With transition-state theory on HSE06-D3(BJ)//r²SCAN+rVV10, we obtain for the reaction Ru(PhEt)(Et-chd) → RuC8H12(H)* + C8H10* (addition of the surface's N-H to its Et-chd ligand and its Ru, with what it took from the surface in brackets, in which further bonds part too; Ru(PhEt)(Et-chd) = (1-ethyl-1,4-cyclohexadiene)(ethylbenzene)ruthenium) on β-Si3N4(0001) with 6.0 OH and 6.0 NH per nm² (1.50 nm² cell, gas at 10 Pa) (remark: r2SCAN+rVV10 missed its lab check on sticking probabilities; a higher saddle may lie on the way; a lower path may exist; a spin crossing wasn't calculated; the slab has a lower form; with estimated vibrations) a log10 of the rate constant from the adsorbed state in s⁻¹ at 250 °C of -11.9. Calculations on a two-atom system of uncharged V and Bi in free space (lowest electronic state found, head-on collision, by centre-of-mass energy) with scalar-relativistic ωB97M-V (remark: not checked against measurements; lacks spin-orbit coupling, which matters here) yield a distance of closest approach at 1 eV of 2.048 Å, a distance of closest approach at 3 eV of 1.933 Å, a distance of closest approach at 10 eV of 1.722 Å, a distance of closest approach at 30 eV of 1.470 Å, a distance of closest approach at 100 eV of 1.175 Å and a distance of closest approach at 300 eV of 0.902 Å. With scalar-relativistic CCSD(T), we obtain for an isolated pair of neutral Si and Lu atoms (lowest electronic state found, head-on collision, by centre-of-mass energy) (remark: not checked against measurements) a distance of closest approach at 1 eV of 1.923 Å, a distance of closest approach at 3 eV of 1.790 Å, a distance of closest approach at 10 eV of 1.563 Å, a distance of closest approach at 30 eV of 1.312 Å, a distance of closest approach at 100 eV of 1.038 Å and a distance of closest approach at 300 eV of 0.787 Å. Calculations on MoO₂* dissociation to MoO* + O* at the (111) surface of molybdenum with RPBE//rev-vdW-DF2 yield an activation energy from the adsorbed reactant of 0.93 eV. Calculations on gaseous Cu(CO)3 (name: tricarbonylcopper) with binary-encounter-Bethe (BEB) theory on Hartree-Fock orbitals with an ωB97M-V threshold (remark: not checked against measurements; Hartree-Fock's electronic state may differ from DFT's) yield a total electron impact ionisation cross-section at 50 eV of 8.75 Å², a total electron impact ionisation cross-section at 70 eV of 9.92 Å², a total electron impact ionisation cross-section at 100 eV of 10.4 Å², a total electron impact ionisation cross-section at 200 eV of 9.33 Å², a total electron impact ionisation cross-section at 500 eV of 6.23 Å² and a total electron impact ionisation cross-section at 1000 eV of 4.02 Å². With LAK on r²SCAN geometries, we obtain for an O atom (bonded to 2 In, 1 Ga and 1 Zn at 1.87 to 2.24 Å) in low-density amorphous InGaZnO₄ (4.75 g/cm³) (defect-free, quenched sample 8) (remark: such values missed their lab check; a learned potential made the glass; the sign means little, as η is near 1) an oxygen-17 quadrupolar coupling C_Q of -2.46 MHz. Calculations on an In atom (neighbours O at 2.03, 2.10, 2.13, 2.23 and 2.31 Å; nearest metal Ga at 2.86 Å; 4.9 Å from the defect) at an O vacancy holding one H (charge 0; as H on metal; the missing O was bonded to 1 In and 2 Ga; nearest metals Ga at 1.9 Å, In at 2.1 Å, Ga at 2.6 Å, Zn at 2.7 Å and In at 3.3 Å) in amorphous oxide with a metal composition of In:Ga:Zn = 1:2:1 with LAK on r²SCAN geometries (remark: a learned potential made the glass; this form is never the stable one in HSE06) yield a s-projected atomic spin population (PAW sphere) of 0.002 electrons, a p-orbital spin population in the atom's PAW sphere of 0.003 electrons and a d-orbital spin population in the atom's PAW sphere of 0.001 electrons. With a collision-limit estimate on PBE0-D3(BJ), we obtain for the gas-phase reaction Pb(NEt2)4 → Pb(NEt2)3 + NEt2 (remark: not checked against measurements) an upper-bound log10 k(p→∞) at 200 °C, with k in s⁻¹ of 11.2 and an upper-bound log10 k(p→∞) at 300 °C, with k in s⁻¹ of 13.0. With rev-vdW-DF2, we obtain for the surface dissociation step CH₃CN* + * → CH₂CN* + H* on N/Ti-terminated TiN(100) a carbon-hydrogen distance in the activated complex (bond being broken) of 1.53 Å, a magnitude of the imaginary frequency at the transition state in the rigid-slab approximation of 1060 cm-1, a q_Bader(ads) at the TS of -0.23 e and a ZPE correction to the forward barrier of -0.16 eV. With PBEsol on HSE06 geometries, we obtain for interstitial Cu in monoclinic HfO2 in P21/c (charge 0, spin 1/2, about C1 symmetry) (remark: this charge is never the stable one) a summed spin population Σρ(Cu) of 0.25 electrons, a summed spin population Σρ(Hf) of 0.37 electrons and a summed spin population Σρ(O) of 0.37 electrons. Calculations on interstitial H next to interstitial N in 4H-SiC in P63mc (4H polytype, charge 0, on the C site with 4 Si at 1.88 to 1.90 Å) with r²SCAN (remark: such values missed their lab check) yield an initial-state C 1s core-level shift ΔEB with respect to the perfect crystal for the atom at 3.7 Å from the defect centre of 0.36 eV. Calculations on ZnO:Si (P63mc, [Si] = 1.2×10²¹ cm⁻³, 2.78% of Zn sites) (periodic array of neutral dopants, at the undoped r2SCAN lattice, no spin-orbit coupling) with TASK on r²SCAN geometries (remark: the same calculation in HSE06 missed its lab check) yield an EF − EV of 3.496 eV, an increase in the optical absorption threshold energy of 1.648 eV, an optical effective mass of electrons m*_opt of 0.549 m_0 and a Drude plasma frequency of 2.43 eV.